First-principles data

compound; case; functional; remark; defect level (-1/-2) above E_V of a-In₃GaZn₂O₈ [eV]
zinc on the hafnium site near the interface of a-HfO₂ on a-In₃GaZn₂O₈; 2.0 Å into the amorphous HfO2 from interface 1, at a site bonded to 8 O; TASK; "one site in one model; a metastable level in HSE06; includes a wider rearrangement of the stack; not converged with the cell's size; the same calculation in HSE06 missed its lab check"; 0.27